- IrAg<sub>3</sub>N [No. 221]: DFT-PBE volume 15.6 Å³/atom